Calculated properties

Q: What does DFT (LDA) give for Y-doped rocksalt AlN with 16.7% of the cation sites substituted (stress-free, one quasi-random Al40Y8N48 cell) (remark: not checked against measurements)?
A: The a-axis lattice constant is 4.196 Å.

Q: What does r2SCAN+rVV10 give for a substrate-free Hf$_{0.5}$Zr$_{0.5}$O$_{2}$ film with a thickness of 4 cation layers, cut parallel to the (001) plane of the polar Pca21 crystal (polar axis c, Hf and Zr in alternate planes, with 2 H2O taken up on each face per 26 Å² cell, faces named by its polarization as cut) (remark: not checked against measurements; the film left that phase as it relaxed, and what it became depends on the search)?
A: The excess normal force per unit width per face along the 5.04 Å cell edge (positive in tension) is -3.70 N/m, the excess stress per surface transverse to the 5.04 Å cell edge (positive values tensile) is -4.48 N/m and the magnitude of the shear component of the excess stress per face along the 5.04 Å axis is 0.01 N/m.

Task: estimate the HSE06 ΔSCF on r2SCAN+rVV10 geometries result for a surface Al atom (bonded to 5 O; 1.8 Å below the surface's top heavy atom; one of 5 alike) of hydroxylated α-Al2O3(1-102), with 4.1 terminal OH and 4.1 bridging OH per nm².
Answer: Al 2p3/2 BE shift from the substrate signal 0.52 eV

Q: What does HSE06 on r2SCAN geometries give for an O atom (bonded to 2 Ga and 2 Zn at 1.91 to 2.16 Å) in InGaZnO$_{4}$ in a low-density amorphous state at 5.53 g/cm³ (defect-free, quenched sample 4) (remark: such values missed their lab check; a learned potential made the glass)?
A: The nuclear quadrupole coupling constant C_Q of ¹⁷O is 3.79 MHz.

Task: estimate the r2SCAN+rVV10 result for La in place of Zr paired with a vacancy of O at the 180° domain wall on (010) in polar orthorhombic (Pca21) ZrO2 (with the tetragonal pattern reversed and the polar layers in register, which is locally Pbca, charge +1, defect at (0, 0, 0) and (-0.25, -0.25, -0.25) of the non-polar parent's cell, 3-fold O site, one defect per 54 Å² of wall) (remark: not checked against measurements; the defect changes its form as the wall passes; a layer can be half reversed, so the wall's places are only nominal; uncorrected for its images' field, which can attract the wall).
Answer: binding energy of the defect to the domain wall, positive for attraction -0.019 eV

Q: What does TASK give for Al occupying one In site near the interface between (001)-oriented bixbyite In$_{2}$O$_{3}$ and an amorphous Al$_{2}$O$_{3}$ overlayer (3.7 Å into the bixbyite In2O3 from interface 1) (remark: one site in one model; shallow levels aren't counted)?
A: The charge state q of lowest formation energy for E$_{F}$ from VBM to CBM of bixbyite In$_{2}$O$_{3}$ is 0.00 e.

Q: What does transition-state theory on r2SCAN+rVV10 give for tetrakis(dimethylamido)hafnium adsorbed on a full inhibitor layer of 3-hexyne (bound by hexyne → C6H9* + H*; 2.6 per nm²) on bare TiSi$_{2}$(001) in the C54 phase (1.57 nm² cell) (remark: not checked against measurements; the slab has a lower form; with estimated vibrations)?
A: The base-10 logarithm of the rate constant for desorption of the intact molecule in s⁻¹ at 150 °C is 12.3.

Task: estimate the ωB97X-D3(BJ) result for gaseous SiMeEt⁺ (doublet, cation of: ethyl(methyl)silicon).
Answer: charge on the Si atom from Hirshfeld population analysis (HPA) 0.70 e, sum of Hirshfeld atomic charges over the CH3 ligand 0.12 e, sum of Hirshfeld atomic charges over the CH2CH3 ligand 0.18 e, Hirshfeld atomic spin population of silicon 0.72, Hirshfeld spin population on the methyl ligand 0.13 and ethyl group Hirshfeld spin population 0.16

Q: What does HSE06-D3(BJ)//r2SCAN+rVV10 with a CCSD(T) cluster correction give for the etch step (*Si)2GeCl2 + HCl(g) → (*Si)GeCl3 + *SiH (HCl breaking the Ge-Si back bond; once the site has reacted with 1 Cl2; Ge in place of the reacting Si atom) on Si(100)-(2×1), with one Cl on each dimer atom (1.18 nm² cell) (remark: r2SCAN+rVV10 missed its lab check on barriers; a lower path may exist; includes the strain of a crowded layer)?
A: The E$_{a}$ from the adsorbed state is 2.02 eV, the E$_{TS}$ − E$_{separated}$ reactants is 1.79 eV and the reverse barrier is 2.45 eV.

Q: What does B2GP-PLYP-D3(BJ)//ωB97X-D3(BJ) give for the gas-phase ion-pair formation e⁻ + C2F5I → C2F5⁺ + I⁻ + e⁻ (parent molecule: pentafluoroiodoethane) (remark: not checked against measurements)?
A: The 0 K thermochemical threshold energy is 8.51 eV.

Q: What does DFT-r2SCAN give for Cu$_{i}$ migration in sphalerite (zinc monosulfide) (path: the lowest for long-range travel, charge +1) (remark: not checked against measurements)?
A: The migration barrier is 0.49 eV, the pressure derivative of the migration barrier, dE_m/dP is -1.8 Å^3, the biaxial strain sensitivity of the activation energy for migration, (001) plane, tension positive, signed minimum over orientations is 6 meV/%, the dE_m/dε for in-plane biaxial strain, (001) plane (ε > 0 in tension, max. over orientations) is 9 meV/%, the (∂E$_{m}$/∂ε)_min over orientations, uniaxial stress along [110], tension positive is -1 meV/% and the largest (most positive) strain coefficient of the migration energy among orientations, under uniaxial tension along [110] is 10 meV/%.

Q: What does DFT-r2SCAN give for interstitial H in diamond-cubic Ge (Fd-3m) (at the measured lattice, charge +1, D3d symmetry, local vibrational mode: the highest of 2, an asymmetric Ge-H-Ge stretch) (remark: rough, as the stretch pulls hard on its neighbours)?
A: The H→D isotope shift of the defect's harmonic vibrational frequency is -566.8 1/cm and the ratio of harmonic wavenumbers before and after replacing the H atom in the defect with deuterium is 1.410.

Q: What does r2SCAN-D4/SMD//B3LYP-D4 give for the solution-phase reaction HF + SiCl(OSiH$_{3}$)$_{3}$ → HCl + SiF(OSiH$_{3}$)$_{3}$ (solvent: water) (undissociated molecules at 1 mol/L in pure water, no explicit solvent) (remark: checked against only a few measurements; the continuum hydrates HF too weakly)?
A: The free-energy change ΔG from reactants to products at 25 °C is -44.4 kJ mol⁻¹.

Q: What does PBEsol ΔSCF on HSE06 geometries give for a Ga atom (bonded to 4 N at 1.92 to 1.95 Å; 3.8 Å from the defect's centre; 4.2 Å into the GaN from the interface at the N face (000-1) of GaN) at interstitial H (charge -1; 5.5 Å into the GaN from the interface at the Ga face (0001) of GaN) in a stack of commensurately strained Al$_{0.25}$Ga$_{0.75}$N on (0001) GaN (remark: atoms' shifts narrowly missed their lab check; one small model of the interface; the alloy is an ordered stand-in)?
A: The Ga 2p BE shift vs. the same atom without the defect is -0.42 eV, the Ga 2p core-level shift in the initial-state approximation, with respect to the same atom in the absence of the defect is -0.41 eV and the Ga 2p ΔBE, final-state part (with defect minus without, same atom) is -0.01 eV.

Task: estimate the PBE0-D3(BJ)//ωB97X-D3(BJ) result for the splitting of a free SiH$_{3}$(NCO) molecule into neutral SiH$_{2}$(NCO) and H fragments (remark: not checked against measurements).
Answer: dissociation energy at 0 K 3.70 eV

Task: estimate the transition-state theory on rev-vdW-DF2//r2SCAN+rVV10 result for the reaction Mg (adatom) + Al (top layer) → Mg (top layer) + Al (adatom) (an adatom's exchange into the top layer) on AlN(10$\bar{1}$0) surface without adsorbates (1.23 nm² cell) (remark: not checked against measurements).
Answer: log10 k$_{int}$ (k$_{int}$ in s⁻¹, from an intermediate) at 1100 °C 7.2, log10 k$_{int}$ (k$_{int}$ in s⁻¹, from an intermediate) at 1350 °C 8.1 and log10 k$_{int}$ (k$_{int}$ in s⁻¹, from an intermediate) at 1600 °C 8.8

Q: What does r2SCAN + Boltzmann transport with a constant relaxation time give for rutile-type osmium(IV) oxide (r2SCAN structure) (remark: this method missed its lab check on Hall coefficients for a constant mean free path; a component's sign depends on the scattering that is assumed)?
A: The low-field ordinary Hall constant at 295 K for a field applied along the a direction (positive if hole-like) is 2.58 ×10⁻¹⁰ m³/C, the ordinary part of the weak-field Hall coefficient at 295 K for H//c (R$_{H}$ < 0 if electron-like) is -1.41 ×10⁻¹⁰ m³/C and the ordinary ⟨R$_{H}$⟩ (295 K, B → 0, orientation average) is 1.25 ×10⁻¹⁰ m³/C.

Q: What does transition-state theory on r2SCAN+rVV10 give for the reaction O-[C6H11]* + MoO2Cl2 → O-MoOCl2(O[C6H11])* at a full inhibitor layer of 3-hexyne (bound by hexyne + H* → C6H11*; 2.7 per nm²), less one molecule per cell, on amorphous TiO2 with 4.1 OH per nm² (1.46 nm² cell, gas at 10 Pa) (remark: not checked against measurements; one patch of a glass that a learned potential made; the product can fall back, so it assumes a further step that takes 1 s; with estimated vibrations)?
A: The log10 of net reaction events per site per second at 250 °C, disregarding competing reactions is -6.1, the log10 of net reaction events per site per second at 400 °C, disregarding competing reactions is -5.2 and the log10 of net reaction events per site per second at 550 °C, disregarding competing reactions is -6.5.

Q: What does HSE06 ΔSCF on r2SCAN geometries give for an O atom (neighbours Ga at 1.82 Å (which has 4 O), Zn at 1.94 Å (4 O), Ga at 1.97 Å (4 O); 2.6 Å from the defect) at interstitial H (charge -1; as H on metal; nearest metals Ga at 1.6 Å, Zn at 1.8 Å, Ga at 3.0 Å, Ga at 3.3 Å and Zn at 3.4 Å) in amorphous In-Ga-Zn oxide (In:Ga:Zn = 1:3:2) (remark: not checked against measurements; a learned potential made the glass; usually not the lowest form at this charge; without the cell's charged background, about 0.2 eV higher per unit of positive charge)?
A: The O 1s XPS binding energy shift vs. the mean over O atoms in the defect-free film is -0.18 eV.

Task: estimate the ωB97M(2)//PBE0-D3(BJ) result for the gas-phase reaction ZnEt2 + HF → ZnEtF + C2H6 (remark: not checked against measurements).
Answer: heat of reaction at 298 K (ΔH, negative if exothermic) -115.7 kJ mol⁻¹

Task: estimate the DFT-r2SCAN result for m-HfO$_{2}$ (P21/c) (clamped to the polar phase's (011) plane at +3% biaxial strain, in its own lowest orientation) (remark: not checked against measurements).
Answer: energy relative to the polar orthorhombic Pca2_1 film -12.7 meV per formula unit

Q: What does DFT-HSE06 give for the point defect La$_{Zr}$ in monoclinic zirconium(IV) oxide (charge +2, spin 3/2, about C1 symmetry, nucleus: La with 7 O at 2.35 to 2.42 Å, part of the defect, 4.33 Å from the atom with the most spin) (remark: a lower, rearranged state exists; the isotropic part lacks core polarization)?
A: The A$_{iso}$(¹³⁹La) is 64.3 MHz and the lanthanum-139 axial hyperfine parameter b (with A∥ = a + 2b) is -9.31 MHz.

Task: estimate the PBEsol ΔSCF on r2SCAN+rVV10 geometries result for a C atom (in C2H6FSi; bonded to 3 H and Si; one of 2 alike) of reacted SiMe3F (split into C2H6FSi (on Ru) and CH3 (on Ru)) on bare RuAl(110) (coverage 1.00 per nm²) (remark: its lab check passed, but had no case like this; other products may be lower).
Answer: C 1s core-level binding energy (CLBE, Fermi-level reference, aligned to one measured peak) 283.72 eV

Task: estimate the rev-vdW-DF2//r2SCAN+rVV10 result for the reaction Ru(EtCp)* + H2 → RuH* + EtCpH on AlN(0001), with NH2 on three in four of the top Al atoms and NH3 on the rest, carrying the product of N-H* + Ru(EtCp)2 → N-Ru(EtCp)* + EtCpH (1.00 nm² cell) (remark: not checked against measurements; the polar slab has an unscreened field; the precursor's own reaction is doubtful; the reference surface relaxed to a lower form).
Answer: ΔE$_{rxn}$ (separated reactants → adsorbed products) 1.03 eV